Simulation summary

Calculations on trigonal SiO2(10-10) with a hexagonal LiO(0001) overlayer with r2SCAN+rVV10 with HSE06 band edges yield a valence offset (film less substrate) of 2.56 eV and a conduction offset (film less substrate) of -0.938 eV.
With r2SCAN+rVV10 with HSE06 band edges, we obtain for tetragonal Zr3GeO8(001) with a tetragonal MnF2(100) overlayer a valence offset (film less substrate) of 2.04 eV and a conduction offset (film less substrate) of 1.14 eV.
With r2SCAN+rVV10 with HSE06 band edges, we obtain for Pna21 CdP2(100) on F-43m AlSb(110) a valence offset (film less substrate) of -0.334 eV and a conduction offset (film less substrate) of 0.229 eV.
Calculations on cubic GaP(110) with a half-Heusler YNiSb(110) overlayer with r2SCAN+rVV10 with HSE06 band edges yield a valence offset (film less substrate) of 0.822 eV and a conduction offset (film less substrate) of -0.990 eV.